DFT results

| formula | symmetry | method | modulus of elasticity in shear [GPa] | elastic modulus [GPa] |
|---|---|---|---|---|
| cubic GaMn3C | Pm-3m | DFT (r2SCAN) | 70 | 174 |